| formula | system | theory | remark | binding energy of the reactant to the surface (negative if bound) [eV] | reaction energy from separated reactants to separated products [eV] | E(adsorbed products) − E(separated reactants) [eV] | desorption energy of the gas-phase product [eV] |
|---|---|---|---|---|---|---|---|
| α-cristobalite SiO2(101) with 4.9 single silanols per nm² | etch step (*NH)SiF2(CH3) + H2O(g) → *NH2 + SiF2(CH3)(OH)(g) (H2O breaking the last Si-N back bond), 1.63 nm² cell | r2SCAN+rVV10 | not checked against measurements | -0.65 | -0.22 | -0.68 | 0.46 |